First-principles data

When In0.8125Ga0.1875As/In0.5Al0.1875Ga0.3125As0.3125P0.6875 on InP(001) is calculated with HSE06 + SOC, the electron barrier from In0.8125Ga0.1875As into In0.5Al0.1875Ga0.3125As0.3125P0.6875 is 0.621 eV, the hole barrier from In0.8125Ga0.1875As into In0.5Al0.1875Ga0.3125As0.3125P0.6875 is 0.344 eV, the calculated band gap Eg of In0.8125Ga0.1875As is 0.421 eV and the calculated band gap Eg of In0.5Al0.1875Ga0.3125As0.3125P0.6875 is 1.39 eV.

When cubic BaMoO3 (100)/tetragonal CuAl2 (110) is calculated with r2SCAN+rVV10, the interface separation energy is 2.20 J/m², the shortest interatomic distance across the interface is 1.83 Å and the work function of BaMoO3 minus that of CuAl2 is -1.10 eV.

We ran r2SCAN+rVV10 on P4/nmm NdOCl(001) on F-43m GaP(100), fit 2 and found that its interface separation energy is 0.463 J/m², its shortest interatomic distance across the interface is 2.85 Å and its interfacial dipole energy is -0.251 eV.

We ran r2SCAN+rVV10 on I4/mmm Ca4P2O(110) on R-3m KLaO2(0001) and found that its interface separation energy is 0.977 J/m², its shortest interatomic distance across the interface is 2.30 Å and its interfacial dipole energy is 2.61 eV.

We ran r2SCAN+rVV10 with HSE06 band edges on cubic ScNiSb (110)/half-Heusler YNiSb (110) and found that its hole barrier from ScNiSb into YNiSb is 0.148 eV and its electron barrier from YNiSb into ScNiSb is 0.108 eV.

We ran r2SCAN+rVV10 on Fm-3m Au(111) on P63/mmc MoS2(0001) and found that its shortest interatomic distance across the interface is 2.87 Å and its interfacial dipole energy is 0.481 eV.

We ran r2SCAN+rVV10 on the NbNi2Te3 bilayer and found that its normal traction–separation stiffness is 55.3 GPa/nm, its interlayer shear force constant per unit area is 14.6 GPa/nm and its vertical distance between the layers' facing surface atoms is 3.12 Å.

When FeCoB in I41/amd is calculated with r²SCAN, the misfit strain for the best simple symmetry-preserving match to GaAs(001) is 3.1 %.

We ran r²SCAN on ZrNi2RuBe2 in Cmmm and found that its heat of formation is -0.44 eV/atom.

When the interface between Ir (001) and rhombohedral oxyfluoride-type YOF (0001) is calculated with r2SCAN+rVV10 (remark: this method failed a lab check: a work of adhesion's change between two substrates), the work of interfacial separation per unit area is 0.550 J/m², the adhesion energy Wad (capped at twice the metal's surface energy) is 0.546 J/m² and the Young's contact angle is 148 deg.

We ran r2SCAN+rVV10 on orthorhombic Y3Ge4 (001)/hexagonal GaN (10-10) (remark: this method failed a lab check: work of separation) and found that its interface separation energy is 2.51 J/m².

We ran r2SCAN+rVV10 with HSE06 band edges on the fcc Au (100)/InSe (0001) [P-6m2] interface (remark: this method failed a lab check: a barrier's change between two metals on one substrate) and found that its ΦBn is -0.0215 eV and its ΦBp is 1.12 eV.

When In0.625Al0.1875Ga0.1875As/In0.6875Ga0.3125P on InP(001) is calculated with HSE06 + SOC, the electron barrier from In0.625Al0.1875Ga0.1875As into In0.6875Ga0.3125P is 0.246 eV, the hole barrier from In0.625Al0.1875Ga0.1875As into In0.6875Ga0.3125P is 0.227 eV, the calculated band gap Eg of In0.625Al0.1875Ga0.1875As is 0.856 eV and the calculated band gap Eg of In0.6875Ga0.3125P is 1.33 eV.

When hexagonal GaN (11-20)/pyroxene-type BiGaO3 (010), coincidence cell 4 is calculated with r2SCAN+rVV10, the interface separation energy is 0.700 J/m², the shortest interatomic distance across the interface is 1.96 Å and the interfacial dipole energy is 1.75 eV.

When cubic BaZrO3 (110)/tetragonal CuAlS2 (110) is calculated with r2SCAN+rVV10, the interface separation energy is 1.31 J/m², the shortest interatomic distance across the interface is 1.74 Å and the interfacial dipole energy is -1.74 eV.

When HfSi in I41/amd is calculated with r²SCAN, the heat of formation is -0.85 eV/atom. In experiments on HfSi (Pnma), the formation enthalpy is -142 kJ/mol, or -0.737 eV/atom (298 K).

When rock-salt LiF (100)/rhombohedral LaAlO3 (01-12) is calculated with r2SCAN+rVV10, the shortest interatomic distance across the interface is 1.83 Å.

When Pnma NaMgF3(001) on Pnma GdAlO3(001) is calculated with r2SCAN+rVV10, the interface separation energy is 2.46 J/m², the shortest interatomic distance across the interface is 1.95 Å and the interfacial dipole energy is -0.564 eV.

When cubic LiBr (100)/orthorhombic BaTiO3 (100) is calculated with r2SCAN+rVV10 with HSE06 band edges, the hole barrier from LiBr into BaTiO3 is 1.70 eV and the electron barrier from BaTiO3 into LiBr is 4.31 eV.

When the B27-TiB (001)/zinc-blende AlSb (110) interface, coincidence cell 2 is calculated with r2SCAN+rVV10 with HSE06 band edges (remark: this method failed a lab check: a barrier's change between two metals on one substrate), the ΦBn is 0.994 eV and the ΦBp is 0.560 eV.

We ran r2SCAN+rVV10 with HSE06 band edges on P41212 Ti5Si4(001) on Fm-3m NaI(100) (remark: this method failed a lab check: a barrier's change between two metals on one substrate) and found that its ΦBn is 1.33 eV and its ΦBp is 3.14 eV.

When the (10-12) surface of ZnCr4AsS4 in P3m1 is calculated with r²SCAN, the surface formation energy is 0.61 J/m².

When Fm-3m ZrC(100) on I4/mmm Pa(110) is calculated with r2SCAN+rVV10, the interface separation energy is 2.44 J/m², the shortest interatomic distance across the interface is 2.55 Å and the work function of ZrC minus that of Pa is 0.361 eV.

We ran r²SCAN on Th2Ti2Cu2O in I4/mmm and found that its cell volume per atom is 18.3 A^3/atom.